First-principles data

We ran r²SCAN ΔSCF on r²SCAN+rVV10 geometries on a C atom (in C4H12NO3Si; bonded to 2 H, O and N) of the adsorbed product of the step O-SiMe2(NMe2)* + O3 → O-SiMe2(NMeCH2-OOOH)* (earlier: SiMe2(NMe2)2 binds at O-H and loses NMe2 as HNMe2) on α-cristobalite SiO2(101) with 4.9 single silanols per nm² (coverage 0.61 per nm²) (remark: not checked against measurements; the product may have lower forms) and found that its C 1s core-level binding energy minus that of C bonded to 3 H and one N in SiMe2(NMe2)2(g) is 2.33 eV, its initial-state contribution to the C 1s core-level shift relative to C bonded to 3 H and N in gas-phase SiMe2(NMe2)2 is 3.07 eV and its final-state (FS) component of the C 1s core-electron binding energy shift from C coordinated by 3 H and one N in gas-phase bis(dimethylamino)dimethylsilane (BDMADMS) is -0.74 eV.
When the reaction O-H* + HfCl4 → O-HfCl3* + HCl at a full inhibitor layer of 3-hexyne (bound by hexyne + H* → C6H11*; 2.7 per nm²) on amorphous TiO2 with 4.1 OH per nm² (1.46 nm² cell, gas at 10 Pa) is calculated with transition-state theory on optB88-vdW//r²SCAN+rVV10 (remark: not checked against measurements; a higher saddle may lie on the way; an unconfirmed saddle; one patch of a glass that a learned potential made; the rate leaves out the wait in a deeper state, so may be far too fast; the separated products may be too high; with estimated vibrations), the log10 of the site-normalized net reaction rate in s⁻¹ at 150 °C, with competing channels neglected is 1.0, the log10 of the site-normalized net reaction rate in s⁻¹ at 250 °C, with competing channels neglected is 3.7 and the log10 of the site-normalized net reaction rate in s⁻¹ at 350 °C, with competing channels neglected is 4.1.
We ran a collision-limit estimate on ωB97M(2)//PBE0-D3(BJ) on the gas-phase reaction Ir(Me-amd)(C2H4)2 → Ir(C2H4)2 + Me-amd (Me-amd: N,N'-dimethylacetamidinato) (remark: not checked against measurements; far from the other functionals) and found that its log10 of the upper limit to the high-pressure-limit rate constant (s⁻¹) at 200 °C is -20.3, its log10 of the upper limit to the high-pressure-limit rate constant (s⁻¹) at 300 °C is -13.3 and its log10 of the upper limit to the high-pressure-limit rate constant (s⁻¹) at 400 °C is -8.3.
We ran optB88-vdW//rev-vdW-DF2 on CH3NC(CH2)NCH/Ru(10-11) (remark: the same calculation in rev-vdW-DF2 missed its lab check) and found that its formation energy relative to CH4(g), NH3(g) and H2(g) is 3.41 eV.
When Zr(Ge) in diamond-cubic Ge (space group Fd-3m) (neutral, Zr relaxed off the site, 1e20 defects/cm³) is calculated with HSE06 (partly with r²SCAN force constants) + T-matrix and Boltzmann transport (remark: the same calculation in r2SCAN missed its lab check; from a small supercell, whose images affect the defect strongly), the average mass-only phonon-defect scattering rate at 0.5 THz is 0.00070 ns⁻¹, the average mass-only phonon-defect scattering rate at 1 THz is 0.013 ns⁻¹, the average mass-only phonon-defect scattering rate at 1.5 THz is 0.098 ns⁻¹, the average mass-only phonon-defect scattering rate at 2 THz is 0.91 ns⁻¹, the average mass-only phonon-defect scattering rate at 3 THz is 1.9 ns⁻¹ and the average mass-only phonon-defect scattering rate at 4 THz is 0.88 ns⁻¹.
We ran RPBE//rev-vdW-DF2 on N2 adsorbed on N-precovered Rh(111) with 6.0 N atoms per nm² (1.01 nm² cell) (remark: the same calculation in rev-vdW-DF2 missed its lab check on clean surfaces; the layer has a lower arrangement that the search missed) and found that its surface binding energy of the adsorbate, Eb (negative if bound) is -0.08 eV and its adsorption energy difference from the bare surface (positive if weaker) is 0.13 eV.
When Cu at the Σ5 (210)[001] symmetric tilt grain boundary in fcc Ir (one solute atom per 0.83 nm²) is calculated with PBEsol (remark: the same calculation in r2SCAN missed its lab check), the energy change on moving the solute from a substitutional site in bulk Ir to the most stable segregation site is -0.20 eV.
When P on O's site in MgO (space group Fm-3m) (net spin 0 μB at charge +5 and 1 μB at charge +4) is calculated with HSE06 (remark: it has rearranged away from the named sites; one charge is never the lowest (negative U); an unsure charge correction; one vibration describes it poorly; such values missed their lab check), the HR factor, q = +5, starting at the q = +4 geometry is 50, the effective harmonic phonon energy of the q = +5 potential energy curve in the +5/+4 configuration coordinate diagram is 62 meV, the HR factor, q = +4, starting at the q = +5 geometry is 64 and the effective harmonic phonon energy of the q = +4 potential energy curve in the +5/+4 configuration coordinate diagram is 28 meV.